First-principles data

| Crystal | Symmetry | Method | Result |
|---|---|---|---|
| Ag5Au2Zn12 | C2/m, No. 12 | r2SCAN | Ag 4d partial density of states at the Fermi level per eV per Ag atom 0.032; Au 5d partial density of states at the Fermi level per eV per Au atom 0.045; Zn 3d partial density of states at the Fermi level per eV per Zn atom 0.005 |
| Pd2MnIn | P4/mmm, No. 123 | r2SCAN | Pd 4d partial density of states at the Fermi level per eV per Pd atom 0.20; Mn 3d partial density of states at the Fermi level per eV per Mn atom 0.20; In 5s partial density of states at the Fermi level per eV per In atom 0.085; In 5p partial density of states at the Fermi level per eV per In atom 0.39 |
| Ag4AuZn4 | I4/mmm, No. 139 | r2SCAN | Ag 4d partial density of states at the Fermi level per eV per Ag atom 0.038; Au 5d partial density of states at the Fermi level per eV per Au atom 0.062; Zn 3d partial density of states at the Fermi level per eV per Zn atom 0.005 |
| Ca2YCu2 | P4/mbm | r2SCAN | Ca 3d partial density of states at the Fermi level per eV per Ca atom 0.35; Y 4d partial density of states at the Fermi level per eV per Y atom 1.19; Cu 3d partial density of states at the Fermi level per eV per Cu atom 0.050 |
| AuPb3 | I-42m, No. 121 | r2SCAN | Au 5d partial density of states at the Fermi level per eV per Au atom 0.083; Pb 6s partial density of states at the Fermi level per eV per Pb atom 0.056; Pb 6p partial density of states at the Fermi level per eV per Pb atom 0.47 |
| YMg5Ir | Cmcm | r2SCAN | Y 4d partial density of states at the Fermi level per eV per Y atom 0.63; Ir 5d partial density of states at the Fermi level per eV per Ir atom 0.29 |
| CoFe2Se4 | C2/m | r2SCAN | Co 3d partial density of states at the Fermi level per eV per Co atom 0.59; Fe 3d partial density of states at the Fermi level per eV per Fe atom 0.42; Se 4p partial density of states at the Fermi level per eV per Se atom 0.21 |
| TiPd4Au5 | P-1, No. 2 | r2SCAN | Ti 3d partial density of states at the Fermi level per eV per Ti atom 1.72; Pd 4d partial density of states at the Fermi level per eV per Pd atom 0.28; Au 5d partial density of states at the Fermi level per eV per Au atom 0.13 |
| Pt8Ge2B | C2/m, No. 12 | r2SCAN | Pt 5d partial density of states at the Fermi level per eV per Pt atom 0.36; Ge 4s partial density of states at the Fermi level per eV per Ge atom 0.042; Ge 4p partial density of states at the Fermi level per eV per Ge atom 0.16; B 2p partial density of states at the Fermi level per eV per B atom 0.084 |
| Cu11Sb3 | Amm2 | r2SCAN | Cu 3d partial density of states at the Fermi level per eV per Cu atom 0.071; Sb 5s partial density of states at the Fermi level per eV per Sb atom 0.033; Sb 5p partial density of states at the Fermi level per eV per Sb atom 0.35 |
| Sr2Au2Bi | Immm | r2SCAN+rVV10 | Sr 4d partial density of states at the Fermi level per eV per Sr atom 0.40; Au 5d partial density of states at the Fermi level per eV per Au atom 0.045; Bi 6s partial density of states at the Fermi level per eV per Bi atom 0.056; Bi 6p partial density of states at the Fermi level per eV per Bi atom 0.30 |
| Zr4Sb3 | I-43d | r2SCAN | Zr 4d partial density of states at the Fermi level per eV per Zr atom 1.06; Sb 5s partial density of states at the Fermi level per eV per Sb atom 0.015; Sb 5p partial density of states at the Fermi level per eV per Sb atom 0.14 |
| AgZnAl2 | R3m, No. 160 | r2SCAN | Ag 4d partial density of states at the Fermi level per eV per Ag atom 0.023; Zn 3d partial density of states at the Fermi level per eV per Zn atom 0.006; Al 3p partial density of states at the Fermi level per eV per Al atom 0.16 |
| TaNb4Ga3 | I4/mcm, No. 140 | r2SCAN | Ta 5d partial density of states at the Fermi level per eV per Ta atom 0.61; Nb 4d partial density of states at the Fermi level per eV per Nb atom 0.82; Ga 4s partial density of states at the Fermi level per eV per Ga atom 0.017; Ga 4p partial density of states at the Fermi level per eV per Ga atom 0.13 |
| Ba2Pd4CuGa3 | P-4m2, No. 115 | r2SCAN | Ba 5d partial density of states at the Fermi level per eV per Ba atom 0.49; Pd 4d partial density of states at the Fermi level per eV per Pd atom 0.22; Cu 3d partial density of states at the Fermi level per eV per Cu atom 0.10; Ga 4s partial density of states at the Fermi level per eV per Ga atom 0.074; Ga 4p partial density of states at the Fermi level per eV per Ga atom 0.68 |
| Sr4Al5Ge6 | Cmc21, No. 36 | r2SCAN | Sr 4d partial density of states at the Fermi level per eV per Sr atom 0.20; Al 3p partial density of states at the Fermi level per eV per Al atom 0.16; Ge 4s partial density of states at the Fermi level per eV per Ge atom 0.052; Ge 4p partial density of states at the Fermi level per eV per Ge atom 0.18 |
| ScTiPd4Al2 | P4/mmm | r2SCAN | Sc 3d partial density of states at the Fermi level per eV per Sc atom 0.47; Ti 3d partial density of states at the Fermi level per eV per Ti atom 1.37; Pd 4d partial density of states at the Fermi level per eV per Pd atom 0.27; Al 3p partial density of states at the Fermi level per eV per Al atom 0.44 |
| Zr3VRu4 | P4/mmm, No. 123 | r2SCAN | Zr 4d partial density of states at the Fermi level per eV per Zr atom 0.22; V 3d partial density of states at the Fermi level per eV per V atom 0.72; Ru 4d partial density of states at the Fermi level per eV per Ru atom 0.29 |
| Mn2Pt9Ag | P4/mmm, No. 123 | r2SCAN | Mn 3d partial density of states at the Fermi level per eV per Mn atom 0.24; Pt 5d partial density of states at the Fermi level per eV per Pt atom 0.86; Ag 4d partial density of states at the Fermi level per eV per Ag atom 0.16 |
| BaLaPt8B2 | P6/mmm, No. 191 | r2SCAN | Ba 5d partial density of states at the Fermi level per eV per Ba atom 0.12; La 5d partial density of states at the Fermi level per eV per La atom 0.20; La 4f partial density of states at the Fermi level per eV per La atom 0.027; Pt 5d partial density of states at the Fermi level per eV per Pt atom 0.23; B 2p partial density of states at the Fermi level per eV per B atom 0.16 |
| La3Pd4Au2 | C2/m, No. 12 | r2SCAN | La 5d partial density of states at the Fermi level per eV per La atom 0.69; La 4f partial density of states at the Fermi level per eV per La atom 0.063; Pd 4d partial density of states at the Fermi level per eV per Pd atom 0.15; Au 5d partial density of states at the Fermi level per eV per Au atom 0.073 |
| Mn2Ge | I4/mmm, No. 139 | r2SCAN | Mn 3d partial density of states at the Fermi level per eV per Mn atom 0.56; Ge 4s partial density of states at the Fermi level per eV per Ge atom 0.009; Ge 4p partial density of states at the Fermi level per eV per Ge atom 0.29 |
| NaYCu2P2 | P-3m1, No. 164 | r2SCAN | Y 4d partial density of states at the Fermi level per eV per Y atom 0.29; Cu 3d partial density of states at the Fermi level per eV per Cu atom 0.045; P 3p partial density of states at the Fermi level per eV per P atom 0.099 |
| La2Pd2Ag | P4/mbm | r2SCAN | La 5d partial density of states at the Fermi level per eV per La atom 1.18; La 4f partial density of states at the Fermi level per eV per La atom 0.099; Pd 4d partial density of states at the Fermi level per eV per Pd atom 0.11; Ag 4d partial density of states at the Fermi level per eV per Ag atom 0.039 |
| BaSr5Pt3 | P2/m, No. 10 | r2SCAN | Ba 5d partial density of states at the Fermi level per eV per Ba atom 0.30; Sr 4d partial density of states at the Fermi level per eV per Sr atom 0.26; Pt 5d partial density of states at the Fermi level per eV per Pt atom 0.040 |
| LiBa2Pd4Bi3 | P-4m2, No. 115 | r2SCAN+rVV10 | Ba 5d partial density of states at the Fermi level per eV per Ba atom 0.45; Pd 4d partial density of states at the Fermi level per eV per Pd atom 0.30; Bi 6s partial density of states at the Fermi level per eV per Bi atom 0.024; Bi 6p partial density of states at the Fermi level per eV per Bi atom 0.59 |
| NbRu2Pt | P4/mmm, No. 123 | r2SCAN | Nb 4d partial density of states at the Fermi level per eV per Nb atom 0.34; Ru 4d partial density of states at the Fermi level per eV per Ru atom 0.91; Pt 5d partial density of states at the Fermi level per eV per Pt atom 0.26 |
| Ag3SF6 | Cmc21, No. 36 | r2SCAN+rVV10 | Ag 4d partial density of states at the Fermi level per eV per Ag atom 0.020; S 3p partial density of states at the Fermi level per eV per S atom 0.002; F 2p partial density of states at the Fermi level per eV per F atom 0.008 |
| Y3MgAgAu2Al2 | Amm2 | r2SCAN | Y 4d partial density of states at the Fermi level per eV per Y atom 0.86; Ag 4d partial density of states at the Fermi level per eV per Ag atom 0.042; Au 5d partial density of states at the Fermi level per eV per Au atom 0.070; Al 3p partial density of states at the Fermi level per eV per Al atom 0.47 |
| Cu3HfTe4 | P-43m, No. 215 | r2SCAN+rVV10 | Cu 3d partial density of states at the Fermi level per eV per Cu atom 0.47; Hf 5d partial density of states at the Fermi level per eV per Hf atom 0.64; Te 5s partial density of states at the Fermi level per eV per Te atom 0.008; Te 5p partial density of states at the Fermi level per eV per Te atom 0.78 |
| TaNi4B2 | Cmmm, No. 65 | r2SCAN | Ta 5d partial density of states at the Fermi level per eV per Ta atom 0.80; Ni 3d partial density of states at the Fermi level per eV per Ni atom 0.87; B 2p partial density of states at the Fermi level per eV per B atom 0.19 |
| Mg2Pd8P | P4/mmm, No. 123 | r2SCAN | Pd 4d partial density of states at the Fermi level per eV per Pd atom 0.33; P 3p partial density of states at the Fermi level per eV per P atom 0.32 |